First-principles data

We ran r²SCAN on a Sn-on-Al substitution in beta-Al2TiO5 (space group Cmcm) (sublattice concentration 1/12) (remark: doubtful) and found that its total spin moment ms of the cell is 0.085 Bohr magnetons and its maximum spin magnetic moment on a single atom is 0.254 Bohr magnetons.